First-principles data

1. Ge(110), with one H on each top Ge atom, etch step Br2(g) → Br (on a further Ge) + Br (on the site's own Ge), with the surface's Ge-Ge and Ge-Ge parted, and Ge-H formed (the first reaction of Br2 near the Ge-Ge chain bond of (*Ge)(*GeH)2GeH), 1.36 nm² cell: r²SCAN+rVV10 scissile Br–Br bond length in the transition-state geometry 2.57 angstrom, lower limit of the transition-state imaginary vibrational frequency 312 1/cm